With WC, we obtain for trigonal TaNbCN [P3m1] (under 5 GPa) an electronic density of states near the Fermi level (within about 0.2 eV) of 0.388 states/eV per atom and a ⟨vF⟩ of 4.690 10⁵ m/s.

Calculations on trigonal ordered Mg0.25Cd0.25Zn0.5S [P3m1] (under uniaxial strain of -1% in the [0001] direction) with DFT-PBEsol (remark: doubtful: the cell isn't fully relaxed) yield a directionally averaged hole effective mass (harmonic mean) of 0.475 m_e, a strain energy per atom of 0.590 meV per atom and an applied uniaxial stress (σ > 0 for tension) of -0.921 GPa.

Calculations on Na3H6TaO7 [R3] (+1.6% biaxial strain in the (0001) plane) with PET-MAD-S 1.6+D3(BJ) (machine-learned potential) yield a strain energy per atom of 1.241 meV per atom and a ⟨σ∥⟩ (tension positive) of 1.280 GPa.

Calculations on trigonal Li2AgHF2 [P-3m1] (-2.25% biaxial strain in (0001), no Poisson relaxation) with DFT-PBEsol yield a strain energy per atom of 4.616 meV per atom and a ⟨σ∥⟩ (tension positive) of -3.516 GPa.

With rSCAN, we obtain for monoclinic HfSi3C3Sn [Cm] (remark: doubtful: it includes the strain energy of another functional's geometry) a ΔHf of 0.18 eV/atom.

Calculations on orthorhombic Ba2LaCu2TlO7 [Pmm2] with WC (remark: doubtful: it includes the strain energy of another functional's geometry) yield a ΔHf of -1.87 eV/atom.

With revPBE+D3(BJ), we obtain for hexagonal intermetallic Ag3Cd [P63/mmc] (remark: doubtful) an electronic density of states near the Fermi level (within about 0.2 eV) of 0.204 states/eV per atom.

Calculations on Li4YTaO6 [C2] with DFT-PBE yield a mean atomic volume of 10.5 Å^3/atom.

Calculations on a sheet of Al6Se5S with DFT-PBEsol yield a CBM depth below vacuum of 3.97 eV.

Calculations on SnSi2C3 [P3m1] with DFT-PBE yield a mean atomic volume of 12.4 Å^3/atom.

With DFT-PBE, we obtain for monoclinic ordered In0.5GaAl0.5O3 [Cm] (+1.6% biaxial strain in (001), no Poisson relaxation) a strain energy per atom of 6.157 meV per atom and a ⟨σ∥⟩ (tension positive) of 5.046 GPa.

Calculations on calcite-type CdCO3 with PBEsol+D3 yield a computed smallest direct gap of 3.672 eV.

With PBE+D3(BJ), we obtain for HfZrSe4 [P-3m1] (+1.5% biaxial strain in the (0001) plane) a computed smallest direct gap of 0.870 eV.

Calculations on orthorhombic intermetallic Ru2Rh [Cmcm] (under uniaxial strain of -2.4% in the [100] direction) with DFT-PBEsol yield an electronic density of states near the Fermi level (within about 0.2 eV) of 0.844 states/eV per atom, a strain energy per atom of 13.09 meV per atom and an applied uniaxial stress (σ > 0 for tension) of -13.30 GPa.

Calculations on trigonal AuScSe2 (gold scandium selenide) [P3m1] (+2.4% biaxial strain in (11-20), no Poisson relaxation) with DFT-PBEsol yield a mean nearest-neighbour distance of 2.587 Å, a smallest first-neighbour distance of selenium of 2.538 Å and a maximum distance from Se to its first-shell neighbors of 2.676 Å.

Calculations on WNi [P4/mmm] (-2.4% biaxial strain in the (001) plane) with PET-OMat-S (machine-learned potential) yield a lowest zone-centre optic mode frequency (negative when imaginary) of 164.1 cm⁻¹.

Calculations on orthorhombic Hf2ZrNbO8 (hafnium zirconium niobium oxide) [Amm2] (+3% [001]/[010] shear strain) with DFT-PBEsol yield a strain energy per atom of 0.834 meV per atom and a stress in shear of 0.820 GPa.

Calculations on a freestanding sheet of WSe2 (tungsten selenide) with DFT-r2SCAN yield an E_vac − E_VBM of 5.32 eV.

With DFT-PBE, we obtain for hexagonal ordered BaSnSe1.5Te1.5 [P-6m2] (under 2 GPa) a lattice parameter a of 7.269 Å, a c of 6.893 Å, a ρ of 5.958 g/cm^3, a mean nearest-neighbour distance of 2.994 Å and an average distance from the Sn site to its 8 nearest neighbors of 3.012 Å.

Calculations on a freestanding sheet of MoS2 (molybdenum sulfide) (keeping the MoSe2 lattice) with DFT (LDA) yield a CBM depth below vacuum of 4.94 eV.

With DFT-PBEsol, we obtain for monoclinic RuCo2NiSi8 (ruthenium cobalt nickel silicide) [C2/m] a computed energy band gap of 0.00 eV.

Calculations on tetragonal ordered Sn0.25Ge0.25Si0.5N [I-4] (under 8 GPa) with TPSS yield an electronic density of states near the Fermi level (within about 0.2 eV) of 0.133 states/eV per atom.

Calculations on orthorhombic intermetallic IrIn2 [Fddd] with DFT-PBE yield a maximum distance from Ir to its first-shell neighbors of 2.899 Å.

Calculations on orthorhombic Mg4V2O7 (magnesium vanadium oxide) [Cmce] with PBE+U yield a ΔHf of -2.63 eV/atom.

With DFT-PBE, we obtain for monoclinic ordered Cd0.75Zn0.25Se0.5Te0.5 [Cm] (uniaxial [001] strain of -3%, laterally clamped) a computed smallest direct gap of 0.525 eV.

Experiment gives InP (F-43m) a band gap of 1.35 eV (300 K). Calculations on zinc-blende InP with HSE06@PBE yield a computed energy band gap of 1.10 eV.

Calculations on rhombohedral ordered Ge0.7Si0.3 [R3m] (under biaxial strain of -1.5% in the (0001) plane) with DFT-PBEsol yield a strain energy per atom of 6.194 meV per atom and a ⟨σ∥⟩ (tension positive) of -2.994 GPa.

Calculations on orthorhombic ordered Zr0.5Ti0.5WSi2 [Pmm2] (under 4 GPa) with DFT (LDA) yield an electronic density of states near the Fermi level (within about 0.2 eV) of 0.414 states/eV per atom.

Calculations on orthorhombic ordered Sn0.5Ge0.5O2 [Cmmm] (under biaxial strain of +2% in the (001) plane) with DFT-PBEsol yield a strain energy per atom of 7.893 meV per atom and a ⟨σ∥⟩ (tension positive) of 5.991 GPa.

Calculations on tetragonal NbO2 (niobium oxide) [I41/amd] (under biaxial strain of +3% in the (001) plane) with PET-OMat-S (machine-learned potential) yield a strain energy per atom of 38.47 meV per atom and a ⟨σ∥⟩ (tension positive) of 15.24 GPa.

Calculations on a freestanding sheet of SnSe (tin selenide) (+2.4% equibiaxial in-plane strain) with DFT-PBEsol yield an E_vac − E_VBM of 4.74 eV.

With LAK, we obtain for InGa6AlN8 [Cm] (-1.5% uniaxial strain along [100]) an electron band mass of 0.21 m_e.